MACE-MPA-0 (machine-learned potential) gives Cd3Hg3Mg2Se2Te6 (space group P1, triclinic) an energy of formation of -0.49 eV/atom. SCAN predicts that 1T-niobium(IV) selenide (space group P-3m1, trigonal) (remark: doubtful: it includes the strain energy of another functional's geometry) has an energy of formation of -0.90 eV/atom. PBEsol predicts that Hf2Fe6B (hafnium iron boride) (space group Fm-3m, cubic) has an energy of formation of -0.21 eV/atom. LDA predicts that Cd4SSe2Te (space group P1, triclinic) (P1 order with 80% unlike pairs) (remark: doubtful: it includes the strain energy of another functional's geometry) has an energy of formation of -0.49 eV/atom.